{"formula": "tetragonal CuGa4AlTe8", "sg": "P-42m", "case": "uniaxially strained by -1.5% along [001]", "xc": "PBEsol", "onset of strong absorption (10 per μm) [eV]": 1.399, "reflectance at 589 nm [%]": 38.31, "refractive index at 589 nm": 3.904, "extinction coefficient at 589 nm": 1.124, "refractive index at 193 nm": 1.240, "extinction coefficient at 193 nm": 2.245}
{"formula": "orthorhombic Zr2Ru3IrSi2Ge", "sg": "Amm2", "xc": "SCAN", "remark": "doubtful: it includes the strain energy of another functional's geometry", "energy of formation [eV per atom]": -0.79}
{"formula": "hexagonal U2Fe3Al", "sg": "P6_3/mmc", "xc": "r²SCAN", "remark": "doubtful", "transverse speed of sound in a polycrystal [km/s]": 1.591, "elastic Debye temperature [K]": 214.2}
{"formula": "2H-MoTe2", "sg": "P63/mmc", "case": "+4.5% shear strain between [1-100] and [0001]", "xc": "r2SCAN+rVV10", "mean distance to the nearest neighbour [Å]": 2.717, "shortest distance from Mo to its first shell of neighbours [Å]": 2.716, "longest distance from Mo to its first shell of neighbours [Å]": 2.725}
{"formula": "triclinic C6H14N4O4Se2", "sg": "P-1", "xc": "rVV10", "energy of formation [eV per atom]": -0.40}
{"formula": "inverse Heusler Mn2CoAl", "sg": "F-43m", "case": "sheared by +1.8% between the [110] and [001] axes", "xc": "PBEsol", "calculated band gap [eV]": 0.00}
{"formula": "trigonal WMo2SnSe8", "sg": "P3m1", "xc": "HSE06+D3(BJ)", "density of states within about 0.4 eV of the Fermi level [states/eV per atom]": 0.145}
{"formula": "orthorhombic Fr3KBr4", "sg": "Cmmm", "case": "uniaxially strained by +1.5% along [010]", "xc": "HSE06", "longest distance from K to its first shell of neighbours [Å]": 3.555, "mean transverse strain [%]": -0.202}
{"formula": "tetragonal RbTl2TaSe4", "sg": "I-42m", "xc": "HSE06", "calculated band gap [eV]": 2.84}
{"formula": "tetragonal CuGe4Se3Te2", "sg": "I4mm", "case": "under 2 GPa", "xc": "r²SCAN", "density of states within about 0.2 eV of the Fermi level [states/eV per atom]": 0.359}
{"formula": "orthorhombic V3ReS6Se2", "sg": "Imm2", "xc": "mBEEF", "net moment [μB per atom]": 0.17}
{"formula": "ReFe4Co4Ni", "sg": "P4mm", "xc": "PBEsol", "reflectance at 589 nm [%]": 63.70, "refractive index at 193 nm": 1.123}